DFT results

Crystal, Space group, System, Theory, Result
LiCuHgSiS4, I-4, -, r2SCAN+SOC, volume 19.8 Å³/atom
Pt2IBr3, P1, ε_biax = -1% in the (001) plane, GGA-PBEsol, "energy relative to the unstrained cell 0.363 meV/atom; mean in-plane stress, positive in tension -0.211 GPa"